HSE06 gives ordered Ba2.5Ca0.5Mo2O9 (C2) a volume of 15 Å³ per atom.
r2SCAN+rVV10 gives In2Pt2Ba (I4/mmm) a shear modulus of 21 GPa and a Young's modulus of 59 GPa.
QSGW gives GaHg2AgS4 (I-42m) a least direct gap by QSGW of 1.66 eV.
r²SCAN predicts that CoW5B18 (P3m1) has a volume of 9 Å³ per atom.
r²SCAN predicts that a (0 4 1)-oriented surface of In3Sr7N2 (Cmmm) has a surface energy of 0.6 J/m².
r²SCAN predicts that the (101) surface of TlThN (P4/nmm) has a work function of 3.3 eV.
r²SCAN predicts that Ga5Ti2Zr (I4/mmm) has a volume of 16 Å³ per atom.
r²SCAN gives V3Sn5O12F (P63/m) a volume of 16 Å³ per atom.
r²SCAN predicts that KSbO2 (C2/c) has a volume of 19 Å³ per atom.
r2SCAN+U gives CrBaP2O7 (P-1) a bulk modulus of 61 GPa.
r2SCAN+rVV10 predicts that MgSb2 (Immm) has a shear modulus of 27 GPa and a Young's modulus of 71 GPa.
r2SCAN+D4 predicts that LaHBr (R-3m) has a net moment of 0.0 μB per atom.
r²SCAN predicts that Tb4PTe3 (Cmmm) has an energy of formation of -1.7 eV per atom.
r2SCAN+rVV10 gives CuPdSr2 (P21/m) a density of 5.27 g/cm³, an energy above competing phases of 10 meV/atom, a cohesive energy of 3.44 eV/atom and a states at Fermi level of 0.44 per eV per atom.
GGA-PBEsol gives the (10-10) surface of Hf2InC MAX phase (P63/mmc) a surface energy of 2.0 J/m².
r2SCAN+rVV10 gives a (01-12)-oriented surface of 3R-silver indium oxide a surface energy of 1.0 J/m².
r²SCAN predicts that a (1 2 1)-oriented surface of orthorhombic calcium zirconium trioxide has a surface energy of 1.4 J/m².
r²SCAN predicts that MoGdO4Cl (C2/m) has a density of 4.70 g/cm³, an energy above competing phases of -27 meV/atom and a cohesive energy of 5.90 eV/atom.
r2SCAN+rVV10 gives a (1 1 2)-oriented surface of Hf3Se (Cmcm) a work function of 3.8 eV.
r²SCAN predicts that a (0 1 0)-oriented surface of FeMn2Sr8N8 (C2/m) has a surface energy of 0.7 J/m².
HSE06 gives Cu2BaS2 (I4/mmm) a complexity factor of the holes in HSE06 of 2.6, a hole mass in HSE06, in the lightest direction of 1.18 mₑ, a hole mass in HSE06, in the heaviest direction of 1.40 mₑ, a least vertical distance from the holes' band to the next, near its edge, in HSE06 of 0.01 eV, an assured complexity factor of the holes in HSE06 of 2.3 and an assured density-of-states mass of the holes in HSE06 of 2.09 mₑ.
RPBE predicts that the (114) surface of TaPt12Ag3 (P4/mmm) has an adsorption energy of O by RPBE of -0.50 eV, an adsorption energy of C by RPBE of 1.33 eV and an adsorption energy of C less that of O by RPBE of 1.831 eV.
r²SCAN predicts that ordered SrHf0.125Ti0.875O3 (I4mm) has an energy of formation of -3.5 eV per atom.
r²SCAN gives ordered YTe0.5S0.5 (R3m) a bulk modulus of 79 GPa.